Calculations on gaseous Cu(hfac)2⁺ (triplet, cation of: bis(hexafluoroacetylacetonato)copper) with PBE0-D3(BJ)//ωB97X-D3(BJ) (remark: the singlet is spin-contaminated, so the true gap is probably about twice this; a ground state's spin is unsure) yield a S–T gap E_singlet − E_triplet (without ZPVE) of 0.04 eV.